InGaZnO4 (R3m) with Hf on 4% of the Ga sites (4.9×10²⁰ cm⁻³), crystal with Ga and Zn in separate layers, periodic array of neutral dopants, at the undoped r2SCAN lattice, site symmetry 3m / DFT-r2SCAN (remark: not checked against measurements) / mean nearest-neighbour distance of hafnium: 2.003 Å / min. NN distance of Hf: 1.972 Å / length of the longest bond between hafnium and its nearest neighbours: 2.054 Å / Hf off-center displacement: 0.02 Å / mean undoped-host bond length at the substitution site: 1.932 Å
formation of the NiO⁺/I⁻ ion pair in electron collisions with free NiOI molecules / ωB97M-V//ωB97X-D3(BJ) (remark: not checked against measurements) / thermodynamic energy threshold E<sub>thr</sub> at 0 K: 8.42 eV
monoclinic Hf<sub>0.5</sub>Zr<sub>0.5</sub>O<sub>2</sub> (P21/c) alloyed with Ge at 6.25% of the metal sites, epitaxial constraint: polar phase (111), biaxial strain -1%, orientation of lowest energy for this phase, 1 SQS, Hf<sub>15</sub>Zr<sub>15</sub>Ge<sub>2</sub>O<sub>64</sub> / DFT (LDA) (remark: not checked against measurements; the monoclinic phase is strongly distorted) / calculated VBM–CBM gap (counting any defect levels): 3.91 eV
unimolecular decomposition of InF<sub>2</sub>Cl(g) to InFCl(g) and F(g) / B2GP-PLYP-D3(BJ)//ωB97X-D3(BJ) (remark: not checked against measurements) / dissociation energy at 0 K: 4.36 eV